Simulation summary

According to LAK on r²SCAN geometries, an O atom (bonded to 1 In, 2 Ga and 1 Zn; 3.83 Å from the defect) at an O vacancy with one H 3.9 Å away (charge -1; as H on metal; the missing O was bonded to 1 Ga and 3 Zn; the metals nearest to the vacant site are Ga at 1.6 Å, Zn at 1.6 Å, Ga at 2.0 Å, Ga at 3.2 Å and Ga at 3.3 Å) in amorphous 1:3:2 indium-gallium-zinc oxide (remark: such values missed their lab check; a learned potential made the glass; it may ionize in a larger cell; metals trap two of the electrons, and in HSE06 such forms are almost never as stable as charge +1) has a C_Q(¹⁷O) of 3.52 MHz. According to LAK on r²SCAN geometries, an O atom (bonded to 1 In and 2 Ga; to 1 In and 1 Ga without the defect; 2.64 Å from the defect) at interstitial H (charge -1; as H on metal; nearest metals Ga at 1.5 Å, Ga at 2.5 Å, Ga at 3.0 Å, Ga at 3.1 Å and Ga at 3.3 Å) in amorphous oxide of In and Ga in the atomic ratio 1:2 (remark: such values missed their lab check; a learned potential made the glass; usually not the lowest form at this charge) has a C_Q(¹⁷O) of 5.13 MHz. At the HSE06 on r²SCAN geometries level, an O atom (bonded to 3 Ga; 3.31 Å from the defect) at an O vacancy holding one H (charge -1; as H on metal; the missing O was bonded to 2 Ga and 1 Zn; nearest metals Ga at 1.3 Å, Ga at 1.7 Å, Zn at 2.1 Å, Ga at 3.0 Å and Ga at 3.5 Å) in amorphous In-Ga-Zn oxide (In:Ga:Zn = 1:4:1) (remark: such values missed their lab check; a learned potential made the glass; metals trap two of the electrons, and in HSE06 such forms are almost never as stable as charge +1) shows a C_Q(¹⁷O) of 6.07 MHz. According to LAK on r²SCAN geometries, an O atom (bonded to 2 In and 2 Zn; 2.64 Å from the defect) at interstitial H (charge -1; as H on metal; nearest metals Zn at 1.7 Å, In at 1.9 Å, Zn at 2.2 Å, In at 2.5 Å and Zn at 2.9 Å) in amorphous oxide of In and Zn in the atomic ratio 1:3 (remark: such values missed their lab check; a learned potential made the glass; usually not the lowest form at this charge) has a C_Q(¹⁷O) of -2.32 MHz. At the r²SCAN with semicore states level, an O atom (bonded to 4 In at 2.09 to 2.30 Å) in amorphous In-Ga-Zn oxide (In:Ga:Zn = 3:2:1) (defect-free, quenched sample 8) (remark: such values missed their lab check; a learned potential made the glass) shows a C_Q(¹⁷O) of 2.80 MHz. According to r2SCAN meta-GGA, an O atom (bonded to 4 In; to 3 In without the defect; 3.54 Å from the defect) at an O vacancy with one H 3.6 Å away (charge -1; as H on metal; the missing O was bonded to 3 In and 1 Ga; the metals nearest to the vacant site are Ga at 1.3 Å, In at 1.7 Å, In at 2.6 Å, In at 2.6 Å and In at 3.7 Å) in amorphous In-Ga oxide (In:Ga = 3:1) (remark: such values missed their lab check; a learned potential made the glass; metals trap two of the electrons, and in HSE06 such forms are almost never as stable as charge +1) has a C_Q(¹⁷O) of -2.54 MHz and a quadrupole asymmetry parameter η of 0.55. At the r2SCAN meta-GGA level, an O atom (bonded to 1 Ga and 2 Zn; 2.56 Å from the defect) at an O vacancy (charge +2; the missing O was bonded to 2 Ga and 1 Zn; nearest metals Zn at 1.5 Å, Ga at 2.1 Å, Ga at 2.9 Å, Zn at 3.1 Å and Ga at 3.3 Å) in amorphous oxide of Ga and Zn in the atomic ratio 1:1 (remark: such values missed their lab check; a learned potential made the glass; includes a lasting rearrangement of the glass) shows a C_Q(¹⁷O) of 3.70 MHz and a quadrupole asymmetry parameter η of 0.45. At the r2SCAN meta-GGA level, an O atom (neighbours Zn at 1.90 Å (which has 4 O), In at 2.14 Å (5 O), In at 2.17 Å (6 O), In at 2.48 Å (7 O); 3.91 Å from the defect) at an O vacancy holding one H (charge -1; as H on metal; the missing O was bonded to 3 In; nearest metals In at 1.9 Å, In at 2.0 Å, In at 3.4 Å, In at 3.5 Å and Zn at 3.5 Å) in amorphous oxide of In and Zn in the atomic ratio 5:1 (remark: such values missed their lab check; a learned potential made the glass; it may ionize in a larger cell; metals trap two of the electrons, and in HSE06 such forms are almost never as stable as charge +1) shows a C_Q(¹⁷O) of 2.74 MHz and a quadrupole asymmetry parameter η of 0.23. At the r²SCAN with semicore states level, an O atom (bonded to 2 In and 1 Zn at 1.99 to 2.09 Å) in amorphous In-Zn oxide (In:Zn = 2:1) (defect-free, quenched sample 7) (remark: such values missed their lab check; a learned potential made the glass) shows a C_Q(¹⁷O) of -2.94 MHz. At the LAK on r²SCAN geometries level, an O atom (bonded to 2 In and 1 Zn; 3.42 Å from the defect) at interstitial H (charge -1; as H on metal; nearest metals Zn at 1.7 Å, In at 2.0 Å, In at 2.8 Å, Zn at 3.1 Å and Ga at 3.4 Å) in amorphous 1:1:2 indium-gallium-zinc oxide (remark: such values missed their lab check; a learned potential made the glass; usually not the lowest form at this charge) shows a C_Q(¹⁷O) of -2.05 MHz. According to r²SCAN with semicore states, an O atom (bonded to 3 In and 1 Ga at 1.96 to 2.41 Å) in amorphous In-Ga oxide (In:Ga = 2:1) (defect-free, quenched sample 7) (remark: such values missed their lab check; a learned potential made the glass) has a C_Q(¹⁷O) of 1.97 MHz. According to r²SCAN with semicore states, an O atom (bonded to 2 In and 2 Zn at 1.96 to 2.26 Å) in amorphous 2:1:2 indium-gallium-zinc oxide (undefected host, quenched structure no. 5) (remark: such values missed their lab check; a learned potential made the glass) has a C_Q(¹⁷O) of -3.03 MHz.